DFT results

compound & symmetry & method & mean phonon frequency (La) [cm-1] & mean phonon frequency (Br) [cm-1] \\
\hline
2H-LaBr2 & P63/mmc & r2SCAN+rVV10 & 111 & 105 \\